Calculated properties

thallium copper indium chloride (Tl$_{2}$CuInCl$_{6}$) in R3, element: Cu, temperature: 600, vacancies: 0 / PET-MAD corrected by r²SCAN+rVV10, by classical dynamics / log₁₀ of the 600 K Cu self-diffusivity D* (defect-free lattice, may be an upper limit): -5.26 log₁₀ of cm²/s / log σ$_{ion}$ (or upper bound) for Cu in the ideal lattice from DFT-corrected MLIP MD at T = 600 K: -1.14 S/cm / Arrhenius barrier E$_{act}$ for Cu diffusion in the ideal crystal, by MD with a DFT-corrected force field: 0.30 eV
potassium copper telluride (KCu$_{3}$Te$_{2}$) in C2/m, element: Cu, temperature: 600, vacancies: 0 / PET-MAD corrected by r²SCAN+rVV10, by classical dynamics (remark: an upper limit) / log₁₀ of the 600 K Cu self-diffusivity D* (defect-free lattice, may be an upper limit): -7.65 log₁₀ of cm²/s / log σ$_{ion}$ (or upper bound) for Cu in the ideal lattice from DFT-corrected MLIP MD at T = 600 K: -2.65 S/cm
thallium bismuth copper sulfide (TlBi$_{2}$CuS$_{4}$) in P2/m, element: Cu, temperature: 600, vacancies: 0 / PET-MAD corrected by r²SCAN, by classical dynamics / log₁₀ of the 600 K Cu self-diffusivity D* (defect-free lattice, may be an upper limit): -5.63 log₁₀ of cm²/s / log σ$_{ion}$ (or upper bound) for Cu in the ideal lattice from DFT-corrected MLIP MD at T = 600 K: -1.25 S/cm / Arrhenius barrier E$_{act}$ for Cu diffusion in the ideal crystal, by MD with a DFT-corrected force field: 0.28 eV
Cu2GeS3 in Imm2 / PET-MAD corrected by r²SCAN, by classical dynamics (remark: an upper limit) / log₁₀ of the 600 K Cu self-diffusivity D* (defect-free lattice, may be an upper limit): -8.47 log₁₀ of cm²/s